At the r2SCAN meta-GGA level, Ca14Zn4Al12O35 [F23] shows an effective mass of electrons of 0.42 m0.
At the r2SCAN+rVV10 level, C21H15BiO6 [R3] shows an effective mass of electrons of 4.50 m0.
According to r2SCAN meta-GGA, SnTi9O20 [#12] has an effective mass of electrons of 2.10 m0.
At the r2SCAN meta-GGA level, Pu3AcK4O12 [#139] shows an effective mass of electrons of 6.90 m0.
According to r2SCAN meta-GGA, LaSc3(BO3)4 [C2/c] has an effective mass of electrons of 39.00 m0.
According to r2SCAN+rVV10, Sr2BaSb2 [#164] has an effective mass of electrons of 0.67 m0.
At the r2SCAN meta-GGA level, CsPTeO5 [P-1] shows an effective mass of electrons of 2.00 m0.
At the r2SCAN meta-GGA level, Rb3As5O9 [#157] shows an effective mass of electrons of 0.66 m0.